{"compound": "MgNa2Te2", "space_group": "Cmc21", "method": "r2SCAN meta-GGA", "maximum longitudinal piezoelectric stress coefficient [C/m2]": 0.28, "maximum longitudinal piezoelectric coefficient d_33 [pC/N]": 15.9, "maximum piezoelectric voltage constant g_33 [mV m/N]": 177.0, "highest piezoelectric charge constant in shear [pC/N]": 18.4, "hydrostatic piezoelectric coefficient d_h [pC/N]": 8.3, "max. k_t² [%]": 3.8}
{"compound": "layered perovskite calcium pyroniobate", "space_group": "P21", "method": "r2SCAN meta-GGA", "maximum longitudinal piezoelectric stress coefficient [C/m2]": 1.50, "maximum longitudinal piezoelectric coefficient d_33 [pC/N]": 8.6, "maximum piezoelectric voltage constant g_33 [mV m/N]": 27.8, "highest piezoelectric charge constant in shear [pC/N]": 10.4, "hydrostatic piezoelectric coefficient d_h [pC/N]": 3.7, "max. k_t² [%]": 3.3}